DFT results

aqueous [Cu(C3H2O4)(H2O)3], square pyramidal, doublet, ligand bound by 2 carboxyl O; ligand, in any protonation state: malonate | ωB97M-V/SMD//B3LYP-D4 with no outer waters | Wiberg bond order from Cu to the ligand's carboxyl O: 0.26 | lowest Wiberg bond order from Cu to water: 0.06 | highest Wiberg bond order from Cu to water: 0.16
aqueous [Cu(C7H3NO4)(H2O)]⁻, distorted T-shaped, singlet, ligand bound by 1 carboxyl O and 1 ring N; ligand, in any protonation state: dipicolinate | ωB97M-V/SMD//B3LYP-D4 with no outer waters | Wiberg bond order from Cu to the ligand's carboxyl O: 0.19 | Wiberg bond order from Cu to the ligand's ring N: 0.09 | Wiberg bond order from Cu to water: 0.18